DFT results

CCSD(T)//ωB97X-D3(BJ) predicts that the gas-phase dissociative electron attachment e⁻ + (CH2SiCl2)2 → C2H4Cl3Si2⁻ (SMILES Cl[Si]1C[Si](Cl)(Cl)C1) + Cl (parent molecule: 1,1,3,3-tetrachloro-1,3-disilacyclobutane) (remark: not checked against measurements) has a 0 K thermochemical limit for the reaction of 2.31 eV.
HISS gives Mn on Si's site in diamond cubic Si [Fd-3m] (net spin 2 μB at charge +1 and 3 μB at charge 0) (remark: may be a broken-symmetry spin state; such values missed their lab check) a reorganisation energy λ for q = +1, starting at the q = 0 equilibrium geometry of 0.13 eV, a mean number of phonons emitted (Huang–Rhys factor) on relaxing in charge state +1 from the charge 0 geometry of 5.4, an effective phonon energy ħΩ in charge state +1, along the +1/0 configuration coordinate of 24 meV, a reorganisation energy λ for q = 0, starting at the q = +1 equilibrium geometry of 0.12 eV, a mean number of phonons emitted (Huang–Rhys factor) on relaxing in charge state 0 from the charge +1 geometry of 5.3 and an effective phonon energy ħΩ in charge state 0, along the +1/0 configuration coordinate of 23 meV.
r2SCAN-D4/SMD//B3LYP-D4 with no outer waters predicts that the aqueous conversion of [Co(C3H2O4)(OH)(H2O)3]⁻ (octahedral, quartet, ligand bound by 2 carboxyl O) to [Co(C3H2O4)(OH)(H2O)]⁻ (tetrahedral, quartet, ligand bound by 2 carboxyl O) (balanced by liquid water; ligand, in any protonation state: malonate) (remark: not checked against measurements) has a Gibbs energy change under standard-state conditions at 25 °C of -8.9 kJ/mol.
transition-state theory on ωB97M-V//r2SCAN+rVV10 gives methoxo(methyl)bis(methylcyclopentadienyl)hafnium adsorbed on a full inhibitor layer of aniline (bound by aniline + OH* → C6H6N* + H2O; 4.2 per nm²) on amorphous HfO2 with 6.7×10¹⁴ OH/cm² (A = 1.19 nm², P = 10 Pa) (remark: not checked against measurements; one patch of a glass that a learned potential made; with estimated vibrations) a log10 of the equilibrium site occupancy (fraction of sites) by the intact molecule at 250 °C, neglecting reactions of -6.7.